Computed values

## reaction SiOCH(CH2N(CH3)2)(CH3)* → dmap* + Si* on Ni/Si-terminated NiSi(111), dmap: 1-dimethylamino-2-propoxide
harmonic transition-state theory on r2SCAN+rVV10//rev-vdW-DF2 results
remark: the same calculation in rev-vdW-DF2 missed its lab check on barriers; a lower path, on which other bonds change too, may exist; a much lower path may exist
log10 k_fwd (s⁻¹) at 200 °C: -0.9
log10 k_fwd (s⁻¹) at 300 °C: 1.5
log10 k_fwd (s⁻¹) at 400 °C: 3.3
log10 of the backward rate constant in site⁻¹ s⁻¹ at 300 °C and unit coverages: -0.2